First-principles data

gas-phase conversion of GeH4 to GeH3OCH(CH3)2 via protonolysis by CH3CH(CH3)OH with release of H2 | ωB97M-V//ωB97X-D3(BJ) | Eckart tunneling factor at the highest transition state (100 °C) 4.5 | Eckart tunneling factor at the highest transition state (200 °C) 2.3 | Eckart tunneling factor at the highest transition state (300 °C) 1.7 | Eckart tunneling factor at the highest transition state (400 °C) 1.5
gas-phase conversion of SiH2I2 to SiH2IOCH(CH3)2 via protonolysis by CH3CH(CH3)OH with release of HI | ωB97M-V//ωB97X-D3(BJ) | Eckart tunneling factor at the highest transition state (100 °C) 1 | Eckart tunneling factor at the highest transition state (200 °C) 1 | Eckart tunneling factor at the highest transition state (300 °C) 1 | Eckart tunneling factor at the highest transition state (400 °C) 1
gas-phase reaction Hf(CH3O)(MeCp)2(CH3) + SiH(NH2)3 → HfH(CH3O)(MeCp)(CH3) + Si(NH2)3(cyclo[C(CH3)CHCHCHCH]), second reactant: a molecular model of a hydride on nitride; surface modeled: silicon nitride | ωB97M-V//ωB97X-D3(BJ) (remark: another of the model's groups binds in the highest saddle, which may lie too low) | Eckart tunneling factor at the highest transition state (100 °C) 1 | Eckart tunneling factor at the highest transition state (200 °C) 1 | Eckart tunneling factor at the highest transition state (300 °C) 1 | Eckart tunneling factor at the highest transition state (400 °C) 1
gas-phase conversion of NbH2Cl3 to NbH3Cl2 via protonolysis by H2 with release of HCl | ωB97M-V//ωB97X-D3(BJ) | Eckart tunneling factor at the highest transition state (100 °C) 1 | Eckart tunneling factor at the highest transition state (200 °C) 1 | Eckart tunneling factor at the highest transition state (300 °C) 1 | Eckart tunneling factor at the highest transition state (400 °C) 1
the gas-phase reaction Mo(cyclo[CH2CHCHCHCHCHCH])(CO)2 + Si(OH)3(Si(OH)3) → Mo(cyclo[CH2CHCHCHCHCHCH])(Si(OH)3)2(CO)2, second reactant: a molecular model of an oxygen vacancy, which is an Si-Si bond; surface modeled: silica | ωB97M-V//ωB97X-D3(BJ) (remark: another of the model's groups binds in the highest saddle, which may lie too low) | Eckart tunneling factor at the highest transition state (100 °C) 1 | Eckart tunneling factor at the highest transition state (200 °C) 1 | Eckart tunneling factor at the highest transition state (300 °C) 1 | Eckart tunneling factor at the highest transition state (400 °C) 1
gas-phase conversion of Ta(CH3)2Cl2I to Ta(CH3)Cl2I2 via protonolysis by HI with release of CH4 | ωB97M-V//ωB97X-D3(BJ) | Eckart tunneling factor at the highest transition state (100 °C) 1.1 | Eckart tunneling factor at the highest transition state (200 °C) 1 | Eckart tunneling factor at the highest transition state (300 °C) 1 | Eckart tunneling factor at the highest transition state (400 °C) 1
protolysis of Sn(N(CH3)2)4 by CH3OH in the gas phase, giving Sn(N(CH3)2)3(CH3O) and HN(CH3)2 | ωB97M-V//ωB97X-D3(BJ) | Eckart tunneling factor at the highest transition state (100 °C) 1 | Eckart tunneling factor at the highest transition state (200 °C) 1 | Eckart tunneling factor at the highest transition state (300 °C) 1 | Eckart tunneling factor at the highest transition state (400 °C) 1
gas-phase oxygen transfer Ir(hfac)(CO)2 + N2O → IrO(hfac)(CO)2 + N2, hfac: hexafluoroacetylacetonate | ωB97M-V//ωB97X-D3(BJ) | Eckart tunneling factor at the highest transition state (100 °C) 1.4 | Eckart tunneling factor at the highest transition state (200 °C) 1.2 | Eckart tunneling factor at the highest transition state (300 °C) 1.2 | Eckart tunneling factor at the highest transition state (400 °C) 1.1
exchange reaction InHF2(g) + SiH4(g) → InH2F(g) + SiH3F(g) | ωB97M-V//ωB97X-D3(BJ) | Eckart tunneling factor at the highest transition state (100 °C) 1 | Eckart tunneling factor at the highest transition state (200 °C) 1 | Eckart tunneling factor at the highest transition state (300 °C) 1 | Eckart tunneling factor at the highest transition state (400 °C) 1
gas-phase ligand exchange Co(Me-amd)2 + Al(CH3)3 → Co(Me-amd)(CH3) + Al(Me-amd)(CH3)2, Me-amd: N,N'-dimethylacetamidinate | ωB97M-V//ωB97X-D3(BJ) | Eckart tunneling factor at the highest transition state (100 °C) 1 | Eckart tunneling factor at the highest transition state (200 °C) 1 | Eckart tunneling factor at the highest transition state (300 °C) 1 | Eckart tunneling factor at the highest transition state (400 °C) 1